First-principles data

When Nb4LuO8 [P-6m2] is calculated with r²SCAN, the calculated density is 6.64 g/cc, the energy relative to competing phases is 67 meV/atom, the E_coh is 6.90 eV atom⁻¹ and the DOS at the Fermi level is 0.16 per eV per atom.
When ScSe2 [P-3m1] is calculated with r²SCAN+D4, the calculated density is 4.55 g/cc, the energy relative to competing phases is 276 meV/atom and the DOS at the Fermi level is 0.74 per eV per atom.
We ran r²SCAN+D4 on Au2Pt3Li14B10C10 [R-3m] (no spin) and found that its calculated density is 6.00 g/cc and its DOS at the Fermi level is 0.123 per eV per atom.
We ran r²SCAN on ordered Ba0.75Sr0.25F2 [I4/mmm] and found that its calculated density is 4.78 g/cc, its energy relative to competing phases is 10 meV/atom and its E_coh is 5.41 eV atom⁻¹.
We ran r²SCAN on HgSr7Te7 [P4/nmm] and found that its calculated density is 5.09 g/cc, its energy relative to competing phases is 26 meV/atom and its E_coh is 3.80 eV atom⁻¹.
When Ba2CaB2N4 [R-3m] is calculated with r²SCAN+rVV10, the calculated density is 4.31 g/cc, the energy relative to competing phases is -1 meV/atom and the E_coh is 5.58 eV atom⁻¹.
We ran r²SCAN on Pb3InRh2 [Fmm2] and found that its calculated density is 12.14 g/cc, its energy relative to competing phases is 64 meV/atom, its E_coh is 3.80 eV atom⁻¹ and its DOS at the Fermi level is 0.58 per eV per atom.
We ran r²SCAN on HfTi2C2Bi [P63/mmc] and found that its calculated density is 9.54 g/cc, its energy relative to competing phases is 31 meV/atom, its E_coh is 6.32 eV atom⁻¹ and its DOS at the Fermi level is 0.43 per eV per atom.
We ran r²SCAN+rVV10 on wurtzite BeTe and found that its calculated density is 5.06 g/cc, its energy relative to competing phases is 7 meV/atom and its E_coh is 3.65 eV atom⁻¹. In the lab, BeTe (F-43m) shows a cohesive energy of 661 kJ/mol (heats of formation). In the lab, BeTe (zincblende, F-43m) shows a density of 5.09 g/cm³ (calculated (X-ray) density).
When Mg31HgO32 [Pm-3m] (no spin) is calculated with r²SCAN, the calculated density is 4.03 g/cc and the E_coh is 5.13 eV atom⁻¹.
We ran r²SCAN+U+rVV10 on Sc2Cu2O5 [Pna2_1] and found that its calculated density is 4.93 g/cc and its energy relative to competing phases is 27 meV/atom.
When BeCdTe2 [Pmc2_1] is calculated with r²SCAN+rVV10, the calculated density is 5.59 g/cc, the energy relative to competing phases is 40 meV/atom and the E_coh is 3.01 eV atom⁻¹.
We ran r²SCANh on Ag15CuTa15NbO48 [P1] and found that its calculated density is 9.08 g/cc.
When Ir2PtNaTe6 [P-31m] is calculated with r²SCAN+rVV10, the calculated density is 8.58 g/cc, the energy relative to competing phases is 64 meV/atom, the E_coh is 4.17 eV atom⁻¹ and the DOS at the Fermi level is 0.26 per eV per atom.
We ran r²SCAN+D4 on ordered Ge0.5Si0.5Se2 [P2_1] and found that its calculated density is 4.18 g/cc and its energy relative to competing phases is 4 meV/atom.
When PtTa7B8 [Pmmm] is calculated with r²SCAN, the calculated density is 14.49 g/cc, the energy relative to competing phases is 9 meV/atom, the E_coh is 7.76 eV atom⁻¹ and the DOS at the Fermi level is 0.24 per eV per atom.
When AlIr4HfNaSi2 [P4/mmm] is calculated with r²SCAN, the calculated density is 12.14 g/cc, the energy relative to competing phases is 64 meV/atom, the E_coh is 6.24 eV atom⁻¹ and the DOS at the Fermi level is 0.17 per eV per atom.
When Cd4Te2SeS [I-4] is calculated with r²SCAN+rVV10, the calculated density is 5.57 g/cc, the energy relative to competing phases is 14 meV/atom and the E_coh is 2.64 eV atom⁻¹.
We ran r²SCAN+rVV10 on SnMg30Se32 [Amm2] and found that its calculated density is 4.30 g/cc, its energy relative to competing phases is 21 meV/atom and its E_coh is 3.69 eV atom⁻¹.
We ran r²SCAN+rVV10 on SnV2Br6 [P-1] and found that its calculated density is 4.46 g/cc and its E_coh is 3.52 eV atom⁻¹.
We ran r²SCAN on NbZr2ScN4 [I-4m2] and found that its calculated density is 6.79 g/cc, its energy relative to competing phases is 90 meV/atom, its E_coh is 6.95 eV atom⁻¹ and its DOS at the Fermi level is 0.31 per eV per atom.
We ran r²SCAN on Ru7RhB16 [Imm2] and found that its calculated density is 7.57 g/cc, its energy relative to competing phases is 26 meV/atom, its E_coh is 6.47 eV atom⁻¹ and its DOS at the Fermi level is 0.25 per eV per atom.
We ran r²SCAN on AlZn16Cd15PTe31 [Cm] and found that its calculated density is 5.59 g/cc, its energy relative to competing phases is 29 meV/atom and its E_coh is 2.37 eV atom⁻¹.
When Ru3B [P6_322] is calculated with r²SCAN, the calculated density is 10.59 g/cc, the energy relative to competing phases is 348 meV/atom, the E_coh is 6.09 eV atom⁻¹ and the DOS at the Fermi level is 1.16 per eV per atom.